Heusler TiCu₂Al / HISS / density of states within about 0.4 eV of the Fermi level 0.300 states/eV per atom
La₂Cr₂C₃ in C2/m / HISS / density of states within about 0.4 eV of the Fermi level 0.413 states/eV per atom
Sr₂PdPt₃Sb₄ in P4̄m2 / TM / density of states within about 0.4 eV of the Fermi level 0.478 states/eV per atom
CuAg3Ge2S6 in P1 / BEEF-vdW / density of states within about 0.4 eV of the Fermi level 0.119 states/eV per atom
PdTl2F5 in P4/mmm, neutral Pd interstitial, 32-atom cell / vdW-DF / density of states within about 0.4 eV of the Fermi level 0.284 states/eV per atom
LaY₂Ga₆ in P3̄1m, neutral La antisite on the Y site, 27-site supercell / HSE06 / density of states within about 0.4 eV of the Fermi level 0.355 states/eV per atom
Co2MgSi in Immm / PBEsol / density of states within about 0.4 eV of the Fermi level 0.546 states/eV per atom / shear modulus (Hill average) 99.99 GPa / Young's modulus (Hill average) 253.8 GPa / elastic constant C11 297.2 GPa / elastic constant C12 126.4 GPa / elastic constant C44 110.9 GPa
W₂TiMoSe₈ in Pmm2, neutral W self-interstitial, 24-site supercell / optB88-vdW (remark: doubtful: the cells may differ in a second way, such as a distortion that only some of them made, so their differences needn't come from the stated change) / density of states within about 0.4 eV of the Fermi level 0.401 states/eV per atom
MgScRh₄ in F4̄3m / r2SCAN / density of states within about 0.4 eV of the Fermi level 0.803 states/eV per atom
Hf₅FeSb₂ in C2/c, Zn at the Fe position, sublattice concentration 1/4 / PBEsol / density of states within about 0.4 eV of the Fermi level 0.928 states/eV per atom
MgNiSi in I4/mmm, neutral vacancy on the Ni sublattice, 30-site supercell / r2SCAN / density of states within about 0.4 eV of the Fermi level 0.434 states/eV per atom
rock-salt ScS in Fm-3m, Nb substituting for Sc, 1 in 16 / r2SCAN / density of states within about 0.4 eV of the Fermi level 0.563 states/eV per atom
La₃Pd₄Zn₄ in C2/m, Ge at the Zn position, sublattice concentration 1/12 / PBEsol / density of states within about 0.4 eV of the Fermi level 0.547 states/eV per atom
MgLa2Zn4In3 in C222, Ge substituting for In (4-fold site), 1 in 9 / SG4 / density of states within about 0.4 eV of the Fermi level 0.377 states/eV per atom
Al₄Hf₂ZrC₆ in R3m, Sn at the Al position (site 3 of 4), sublattice concentration 1/16 / r2SCAN+SOC / density of states within about 0.4 eV of the Fermi level 0.111 states/eV per atom
LaIr₃Pt₂ in P6/mmm, Au at the Pt position, sublattice concentration 1/12 / PBEsol / density of states within about 0.4 eV of the Fermi level 0.807 states/eV per atom